{"compound": "initially unterminated α-Al₂O₃(0001) carrying O-to-2 F replacements at 0.7 per nm²", "system": "recoil ejection of F from the surface, kick along the outward normal to the F atom, which has 3 F-Al bonds to the surface and lies 2.33 Å below the highest atom, 1.37 nm² cell at 0 K", "method": "RPBE on r2SCAN geometries", "remark": "not checked against measurements", "energy cost of removing a neutral fluorine atom with all atomic positions fixed [eV]": 7.09}
{"compound": "non-crystalline SiO₂ with OH, rearranged, then with added HCl at an areal density of 1.4 nm⁻²", "system": "recoil ejection of H2O from the surface, kick along the outward normal to the group H2O as a whole, which has no covalent bonds to the surface and whose O lies 2.30 Å below the highest atom, 1.45 nm² cell at 0 K", "method": "DFT-r2SCAN", "remark": "not checked against measurements; a learned potential made the glass", "frozen-geometry removal energy E_rem of neutral H₂O [eV]": 0.99}
{"compound": "clean W(110) + 3.5 F/nm²", "system": "recoil ejection of WF from the surface, kick along the outward normal to the group WF as a whole with ligands that it shared with its neighbours, which has 10 W-W and 1 F-W bonds to the surface and whose W lies 1.57 Å below the highest atom, 0.85 nm² cell at 0 K", "method": "DFT-r2SCAN", "remark": "this method missed its lab check on differences between elements' cohesive energies", "frozen-geometry removal energy E_rem of neutral WF [eV]": 10.57}
{"compound": "initially clean asymmetric-dimer Ge(100)-p(2×2) with HF added to a coverage of 0.8 × 10¹⁴ cm⁻²", "system": "recoil ejection of F from the surface, kick along the outward normal to the F atom, which has 1 F-Ge bond to the surface and is outermost, 1.28 nm² cell at 0 K", "method": "RPBE on r2SCAN geometries", "remark": "the same calculation in r2SCAN missed its lab check on differences between elements' cohesive energies", "energy cost of removing a neutral fluorine atom with all atomic positions fixed [eV]": 4.69}
{"compound": "initially bare Mo(100), then modified (added Cl: 20.2 per nm²)", "system": "recoil ejection of Cl from the surface, kick along the outward normal to the Cl atom, which has 1 Cl-Mo bond to the surface and lies 2.27 Å below the highest atom, 0.79 nm² cell at 0 K", "method": "r2SCAN+rVV10 on r2SCAN geometries", "remark": "the same calculation in r2SCAN missed its lab check on differences between elements' cohesive energies", "energy cost of removing a neutral chlorine atom with all atomic positions fixed [eV]": 3.94}